First-principles data

The etch step (*Ge)2(*GeH)Ge(SH) + H2O(g) + H2O(g) → (*Ge)(*GeH)Ge(OH)(SH) + *GeH + H2O(g) (H2O breaking the Ge-Ge back bond, with a second H2O as the proton's relay) on Ge(100)-(2×1), with one SH and one H on each dimer, and every SH on the same side of the row (at a site where one Ge atom starts bonded to S at 2.26, Ge at 2.45, Ge at 2.46, Ge at 2.50 Å, 1.28 nm² cell) was studied in ωB97M-V//r²SCAN+rVV10 (remark: r2SCAN+rVV10 missed its lab check on barriers), where its activation barrier (from the adsorbed state) equals 2.41 eV, its transition-state energy (relative to the separated reactants) equals 1.44 eV and its reverse barrier (from the adsorbed products) equals 1.26 eV.